compound  space group  case  measured  method  remark  result
BiAlO3  Pcca  (001) surface, 9.8 Å film  -  r2SCAN  -  valence band maximum below the vacuum level 5.56 eV
ordered Hf0.5Ti0.5Te2  Imma, no. 74  In dopant on a Hf site, 1/4 substitution  -  vdW-DF3-opt2  doubtful: it includes the strain energy of another functional's geometry  substitutional energy 2.18 eV
Fe2Pd8Al  C2/m  (100) surface, 19.8 Å film  -  r2SCAN  -  specific surface energy 1.87 J/m^2
InGa2Te2Se  Cm, no. 8  sheet, 2 layers thick  -  r2SCAN+D3(BJ)  -  energy of cleavage 0.27 J/m^2
La3Pd2Au3  Cmcm  (110) surface, 7.7 Å film  -  r2SCAN  -  calculated VBM–CBM gap 0.00 eV
hexagonal perovskite Ba5Nb4O15  -  Ni dopant on a Nb site (3-fold site), 1/4 substitution  -  rMS-RPBEl  -  total magnetization of the cell 1 μ_B; largest atomic spin magnetic moment 0.307 μ_B
ordered Ge0.5Si0.5C  Ama2, no. 40  (100) face, slab thickness = 10.6 Å  -  rMS-RPBEl  doubtful: it includes the strain energy of another functional's geometry  specific surface energy -0.24 J/m^2
ordered Zr3In0.5Al0.5  Pm-3, no. 200  vanadium dopant on a Zr site, 1/24 substitution  -  HSE06  -  spin polarization near the Fermi level 6.35 %; total magnetization of the cell 3.013 μ_B; largest atomic spin magnetic moment 2.272 μ_B
AgAs2  P21/c, no. 14  (110) face, slab thickness = 11.9 Å  -  TASK  -  WF 4.95 eV
Sc4SbTe3S  Cm, no. 8  -  -  PET-OMat-S (machine-learned potential)  -  G_VRH 31.27 GPa; polycrystalline Young's modulus (Hill) 77.50 GPa; max. Γ phonon freq. (computed cell) 243.2 cm^-1; formation energy referenced to the C2/m phases of Sc4SbTe4 and Sc4SbS4 17.22 meV/atom; ν (Hill average) 0.239; longitudinal acoustic velocity (polycrystalline average) 4.251 km/s
In3Se4  R-3m, no. 166  Mn dopant on an In site (3-fold site), 1/12 substitution  -  rVV10  -  density of electronic states g(E) within roughly 0.4 eV on either side of the Fermi level 0.212 states/eV per atom; spin polarization near the Fermi level 9.59 %; total magnetization of the cell 4.793 μ_B; largest atomic spin magnetic moment 4.176 μ_B
beta-Ge3N4  -  Sc dopant on a Ge site, 1/12 substitution  -  vdW-DF2  doubtful: it includes the strain energy of another functional's geometry  substitutional energy -2.34 eV
CaBi2O4  Fdd2, no. 43  (010) face, slab thickness = 6.0 Å  -  SOGGA  -  valence band maximum below the vacuum level 5.26 eV
Cu2HfS3  P21/m  (010) surface, 5.5 Å film  -  HSE06  -  calculated VBM–CBM gap 1.15 eV
Ca3Zn3Cd  Imm2, no. 44  -  -  r2SCAN  -  transverse elastic wave velocity in the polycrystal 2.080 km/s; Debye temperature from elastic wave velocities 235.3 K
ordered Cd0.25Zn0.75Se0.5Te0.5  P3m1, no. 156  -  -  r2SCAN+D3(BJ)-ATM  -  cell volume per atom 26.8 Å^3/atom
KNa2P  Fm-3m, no. 225  (110) face, slab thickness = 5.1 Å  -  HSE12s  doubtful: it includes the strain energy of another functional's geometry  specific surface energy 0.28 J/m^2
BaPdO3  C2/m, no. 12  (100) face, slab thickness = 19.5 Å  -  HISS  -  electron affinity 1.65 eV
Ga2Te5  I4/m, no. 87  Zn dopant on a Ga site, 25% Zn doping  -  r2SCAN  -  length of lattice vector a 7.988 angstrom; c lattice constant 6.981 angstrom; average bond length at the dopant site (4 nearest neighbors) 2.668 angstrom; lattice volume change on a per-atom basis -3.078 %
BiRhF6  R-3  Hf substituting for Bi, 1 in 4  -  r2SCAN  -  calculated widest band gap in the vicinity of the Fermi level 1.060 eV; calculated occupied-unoccupied gap 0.000 eV
Ca2CoIn8  P4/mmm, no. 123  neutral vacant In site (site 1 of 3), 33-site supercell  -  PBEsol  -  density of electronic states g(E) within roughly 0.4 eV on either side of the Fermi level 0.518 states/eV per atom
Ba2Mg6In  C2/m  -  -  PBEsol  -  cell volume per atom 29.4 Å^3/atom
SrLaSi4  I-4m2, no. 119  neutral Sr interstitial, 30-atom cell, chemical potentials of the pure elements  -  HSE06  doubtful: it includes the strain energy of another functional's geometry  formation enthalpy 5.00 eV
ilmenite NiTiO3  R-3  -  ordered moment = 2.3 μB (for Ni, neutron diffraction)  AM05+U  -  largest atomic spin magnetic moment 1.732 μ_B